First-principles data

r2SCAN+rVV10 gives the etch step *Zn + *OH + HF(g) + HF(g) → *Zn-F + HF(g) + H2O(g) (HF turning OH into H2O, with a second HF as the proton's relay) on hydroxylated wurtzite ZnO(10-10), with 3.0 terminal OH, 3.0 bridging OH and 3.0 H2O per nm² (1.34 nm² cell) (remark: not checked against measurements; a barrierless path may exist; a higher saddle may lie on the way; the saddle covers only a later part of the step) an E_act (measured from the beginning of the reaction pathway) of 0.18 eV, a TS energy relative to isolated reactants of -1.53 eV and a largest forward energy span between any two states of the reaction profile, including desorption of 1.38 eV. PBEsol + Landauer transport predicts that N at the Σ3 (112)[1-10] symmetric tilt grain boundary (coherent twin) in bcc W (interstitial, 1.36 solute atoms per nm²) (remark: the same calculation in r2SCAN missed its lab check on pure metals' clean boundaries; the functionals differ widely on the added resistance; may not be converged) has a segregation-induced change in GB specific resistance of 0.027 fΩ m², a resistance–area product (RA) of 0.992 fΩ m², an average electron reflection coefficient of 47.7 % and an areal Landauer conductance of 0.4814 ×10¹⁵ S/m². ωB97X-D3(BJ) gives the bimolecular gas-phase exchange ReF₆ + SiH₂I₂ → ReF₅I + SiH₂FI a Re–I internuclear separation for the new bond in the first-listed product of 2.56 Å, a Mayer bond index for the Re-I bond formed in the first product of 1.31, a Hirshfeld charge q(Re) in the first product of 0.77 e, a r(Si–F) for the bond formed in the second product of 1.60 Å, a Mayer bond index for the Si-F bond formed in the second product of 1.11 and a q(Si) (Hirshfeld, second product) of 0.39 e. r2SCAN predicts that Li diffusing by the vacancy mechanism in ZrC (zirconium monocarbide) (space group No. 225) (on Zr's site, paired with a vacancy of Zr) (remark: not checked against measurements; activation energies built on it missed their lab check) has an Em (3D) of 4.78 eV and a maximum saddle-point energy of the dopant-moving jumps, with the lowest dopant–vacancy pair as zero of 4.14 eV. HSE06 predicts that a Be–C defect pair (Be_B–C_N) in h-boron nitride (at the measured lattice, charge 0, spin 1, about C2v symmetry, nucleus: B with 3 N at 1.41 to 1.47 Å, 3.05 Å from the atom with the most spin, mean of 2 alike) (remark: the ground state is unsure; in a test radical the isotropic part was over 25% off the all-electron value) has a principal ¹¹B hyperfine coupling constant of smallest magnitude of -0.60 MHz, a boron-11 HFC principal value (second largest in magnitude) of -2.20 MHz, a boron-11 HFC principal value (largest in magnitude) of -2.27 MHz and a core spin-polarisation contribution to the ¹¹B Fermi contact term of -0.27 MHz. PBEsol ΔSCF on r2SCAN+rVV10 geometries predicts that a C atom (in C2H6N; bonded to 3 H and N; one of 4 alike) of the adsorbed product of the step Ti(NMe2)3* → Ti(NMe2)2* + NMe2* (earlier: Ti(NMe2)4 dissociates at its bond to NMe2) on bare Ir(111) slab (coverage 0.98 per nm²) (remark: its lab check passed, but had no case like this; the product may have lower forms) has a C 1s binding energy (referenced to the Fermi level, calibrated to one measured line) of 284.85 eV. r2SCAN on r2SCAN+rVV10 geometries predicts that a surface O atom (bonded to 3 La, and to Si of the adsorbate; 0.5 Å above the adsorbate-free surface's top heavy atom) beside reacted SiH2Cl2 (split into ClH2Si (on La and O) and Cl (on La)) on bare hexagonal La2O3(0001) (coverage 0.83 per nm²) (remark: other products may be lower) has a ground-state Bader charge of O of -1.57 e. r2SCAN predicts that an O atom (bonded to 2 In and 2 Ga; 3.81 Å from the defect) at interstitial H (charge -1; as H on metal; nearest metals Ga at 1.6 Å, In at 2.0 Å, Ga at 2.7 Å, In at 2.7 Å and Ga at 3.3 Å) in amorphous InGaO_x (In/Ga = 1/1) (remark: not checked against measurements; a learned potential made the glass; usually not the lowest form at this charge; without the cell's charged background, about 0.2 eV higher per unit of positive charge; with the core hole its sign may differ) has an O 1s BE shift (initial state only) vs. mean O BE of the defect-free film of 0.07 eV and an O 1s binding energy shift without final-state effects, relative to the same atom in the absence of the defect of -0.11 eV. HISS gives O-deficient site (V_O) with added H close to the a-HfO₂/a-SiO₂ interface (5.5 Å into the amorphous HfO2 from interface 1) (remark: one site in one model; not checked against measurements) a H binding energy at fixed charge state q = +1 (free-atom reference, positive = bound) of 3.77 eV and a binding energy Eb referenced to an isolated H atom, positive for a bound state, for the Fermi level at the conduction band minimum of amorphous HfO₂ of 2.38 eV. HSE06 gives Sr on Ga's site in beta-Ga2O3 (space group C2/m) (charge 0, spin 1/2, on the Ga site with 6 O at a mean 2.00 Å, about C1 symmetry, nucleus: Ga with 6 O at 1.93 to 2.06 Å, 4.1 Å from the atom with the most spin) (remark: a lower, rearranged state exists) a ⁶⁹Ga quadrupole coupling constant of 18.1 MHz, a quadrupolar asymmetry parameter ηQ of 0.43, a spin-up minus spin-down electron count in the atom's Voronoi cell of 0.001 electrons, a PAW-sphere s spin population of the atom of -0.002 electrons and a d-projected spin magnetization within the atom's PAW sphere of 0.003 electrons. r2SCAN+rVV10 predicts that the band of the bend of OH bonded to Hf and Si (one mode per cell) at the reacting site after the step Hf-O-H* + Ti(OMe)4 → Hf-O-Ti(OMe)3* + MeOH (earlier: HfCl4 binds at O-H and loses Cl as HCl, then H2O replaces the grafted group's Cl with OH, releasing HCl (three times)) on hydroxylated α-cristobalite SiO₂(101) (single silanols, 4.9 OH/nm²) (1.6 nm² cell) (remark: the product may have lower forms) has a participation of the named motion in the band of 65 %. one-shot HSE06 on r2SCAN+rVV10 orbitals and geometries gives a free-standing (001) film of 6 cation layers cut from antipolar orthorhombic (Pbca) ZrO2 (indexed on a 10.1 × 5.3 × 5.1 Å cell, bare, doped with 1 Sr for Zr and 1 O vacancy per 53 Å² cell, dopants in the outermost cation layer) (remark: not checked against measurements) an E_sol (from rock-salt SrO, releasing m-ZrO₂) of -1.140 eV per Sr.